DFT results

1. tetragonal NaGaTe₂ (#115), +0.5% (001) biaxial strain: PBE0 onset of strong absorption (10 per μm) 3.497 eV, reflectance at 589 nm 19.18 %, refractive index at 589 nm 2.554, extinction coefficient at 589 nm 0.105, refractive index at 193 nm 2.479, extinction coefficient at 193 nm 1.620